DFT results

At the HSE level, BaLiP (space group P6̄m2) shows a calculated band gap of 1.36 eV.